Calculated properties

r2SCAN run on Na7 O6 V1 [P213], (110) facet finished: surface energy = 0.5 J/m2